Calculated properties

HSE06 run on Mg1 O4 Sn3, neutral Sn-site vacancy (V_Sn) (site 1 of 2) in a sheet, 32 atoms per supercell (remark: doubtful) finished: IP = 5.27 eV
BEEF-vdW run on Cd3Zn2Te5 in Cm, (010) surface, 4.5 Å film finished: IP = 5.61 eV
HSE06 run on (11-20)-oriented Cr1 K1 Se1 Te1 surface in R3m, #160, film thickness 7.9 Å finished: IP = 4.30 eV
HSE06 run on (001)-oriented As2 Cu1 Mn2 O8 surface in P-1, #2, film thickness 6.2 Å finished: IP = 7.55 eV
PBEsol+D3(BJ) run on Br3 In1 in C2/m, #12, ultrathin sheet, 3-layer slab finished: IP = 7.24 eV
HSE12s run on KAsSeO6 in P312, (11-20) surface, 4.8 Å film finished: IP = 8.23 eV
PBEsol run on Cr1 I6 Li1 Rb2, slab model of the (10-10) surface, thickness: approx. 14 Å, indexing: ordered cell finished: IP = 5.19 eV
r²SCAN run on As1 Cu1 Se2, slab model of the (100) surface, ≈8-Å-thick layer with the outermost As substituted by Bi, indices in the ordered crystal's lattice basis finished: IP = 4.40 eV